Within GGA-PBE, GeSi₅ [P3m1] is found to have a volume per atom of 20.9 Å³/atom.

Within PBE+D3(BJ), GaB5N4P2 [Amm2] (at 4.5 GPa) is found to have a volume per atom of 10.6 Å³/atom.

Pb₇S₆Se [C2/m] ([001] axis strained uniaxially by +1%) was studied in GGA-PBE, where its volume per atom equals 27.6 Å³/atom.

Within PET-OMAD-S (machine-learned potential), TiTa5Ru6 [P2/m] (at 6 GPa) is found to have a volume per atom of 14.9 Å³/atom.

Within PBE+D3(BJ), InSbSeTe₂ [P2₁/m] is found to have a volume per atom of 29.0 Å³/atom.

CuCo₃ [P6̄m2] (P = 20 GPa) was studied in PET-OMat-S (machine-learned potential), where its volume per atom equals 9.8 Å³/atom.

VWO5 [Amm2] was studied in LDA, where its volume per atom equals 12.2 Å³/atom.

Within LDA, Ge₈S₃Se₃Te₂ [Pm] is found to have a volume per atom of 22.0 Å³/atom.